Crystal & Case & Functional & ΔZPE of activation from the adsorbed state [eV] \\
\hline
crystalline SiO₂ in the α-cristobalite form, (101) face, with 4.9 F atoms/nm² & etch step (*O)2SiF2 + F(g) → (*O)SiF3 + *O• (F• breaking the Si-O back bond, from the Si side; once the site has reacted with 1 HF), 1.63 nm² cell & r2SCAN+rVV10 & 0.00 \\